Computed values

| crystal | case | method | remark | trap charge state in equilibrium with EF at Ev of 4H-SiC [e] | q at EF = E_CBM (4H-SiC) [e] |
|---|---|---|---|---|---|
| interstitial O near the interface of SiO2 on 4H-SiC(11-20) | 0.6 Å into the amorphous SiO2 from interface 1, bonded to 2 Si at charge +2, bonded to 2 Si at charge -2 | HISS | one site in one model; shallow levels aren't counted; its rebonding leaves an atom further out short of a bond; the defect moves or rebonds away from this site; its depth differs with its charge | 2 | -2 |